Calculated properties

Within r2SCAN+D3(BJ), K2MgH3F in No. 71 (+2% biaxial strain parallel to (001)) is found to have a calculated smallest direct gap of 4.497 eV. Cs2GaCl5 in No. 107 was studied in AM05, where its average electron effective mass equals 0.72 m₀. Within PBEsol+DMFT, Zr2Rh2BiSb in P-4m2 is found to have a max. long-lived d moment (PM state) of 0.000 μ_B and a max. d-shell μ_inst of 1.167 μ_B. When ZnGeN2 (Pna21) is measured, the band gap is 3.4 eV (photoluminescence). ZnGeN2 in I-42d was studied in GGA-PBEsol, where its calculated smallest direct gap equals 1.573 eV. ScTaMo4 in No. 216 was studied in GGA-PBEsol, where its lowest optical-branch frequency at the BZ center (negative for an imaginary mode) equals 134.5 cm^-1, its electron-phonon coupling parameter equals 0.294 and its electronic MFP λ_e (T = 300 K) equals 10.17 nm. Within GGA-PBEsol, SrPdP in P63/mmc is found to have a bulk modulus B_0 of 83 GPa. AuBrCl in No. 11 was studied in vdW-DF3-opt2, where its density of states within about 0.2 eV of the Fermi energy equals 0.723 states/eV per atom. Within DD-RSH-CAM, AlBN2 in No. 160 is found to have a calculated band gap of 5.0 eV. Within PET-OMat-S (machine-learned potential), InGa5P6 in No. 25 is found to have a formation energy of -0.4 eV/atom. TaGaSeCl4 in No. 5 was studied in optB88-vdW, where its m_h* (harmonic average over directions) equals 0.569 m₀. Within MS0, Mn3V2O8 in No. 2 (in the unit cell of Zn3V2O8) is found to have a calculated band gap of 0.4 eV. Within GGA-PBEsol, B2 PdCu in No. 221 is found to have a density of states within about 0.2 eV of the Fermi energy of 0.994 states/eV per atom, a Fermi-surface average of v_F of 3.098 10⁵ m/s, a directionally averaged bare plasma frequency of 5.972 eV and a ⟨ρλ⟩ (orientational average) of 8.552 10⁻¹⁶ Ω m². Within GGA-PBEsol, CuAl3As2Se2 in P-4m2 (remark: doubtful) is found to have a mean high-frequency relative permittivity of 8.994 and a static refractive index n(0) averaged over directions of 2.999. Within GGA-PBEsol, Ti4N2PSe in No. 187 (remark: without LO-TO splitting) is found to have a highest Γ-point phonon frequency of 569 cm^-1. NiCd3O4 in No. 47 was studied in LDA, where its magnetic moment equals 0.0 μB/atom. MgYCu4 in No. 216 was studied in HSE, where its calculated band gap equals 0.0 eV.